Q: What does GGA-PBEsol give for the (010) surface of In3GaN4 (Cm) (6.9 Å film)?
A: The E_vac − E_VBM is 5.5 eV.

Q: What does HSE give for AlPO4 (P21)?
A: The computed minimum direct energy gap is 7.325 eV.

Task: estimate the GGA-PBEsol result for lithium substituting for copper in TiCuAl4 (Cmmm) (1 in every 4 substituted).
Answer: cell length a 9.014 angstrom, b-axis lattice constant 11.12 angstrom, c-axis length 4.338 angstrom, average nearest-neighbor distance at the 10-coordinate dopant site 2.640 angstrom and lattice volume change on a per-atom basis 1.035 %

Task: estimate the vdW-DF-C09 result for HfTiGe2Te8 (Cm).
Answer: computed electronic gap between occupied and empty levels 0.126 eV